Computed values

| crystal | space group | case | functional | theoretical direct band gap [eV] | measured |
|---|---|---|---|---|---|
| 4H-SnS2 | P63mc | sheet, 1 layer | SCAN | 2.134 | bulk SnS2 (CdI2 type (C6), P-3m1): smallest direct gap = 2.88 eV (direct transition, optical absorption) |